r2SCAN+rVV10 shifted to the HSE06 gap predicts that In2Li2Se3S (C2, no. 5) has a theoretical onset above band gap of 0.09 eV, an onset of direct absorption at 10 per μm of 3.51 eV, a direct absorption at 589 nm of 0.00 per μm and an efficiency of an ideal solar cell 0.5 μm thick by direct absorption of 7.3 %.
r2SCAN shifted to the HSE06 gap gives Bi2Ru3Zr2 (R3m, no. 160) a theoretical onset above band gap of 0.10 eV, an onset of direct absorption at 10 per μm of 1.37 eV, a direct absorption at 589 nm of 45 per μm and an efficiency of an ideal solar cell 0.5 μm thick by direct absorption of 19.1 %.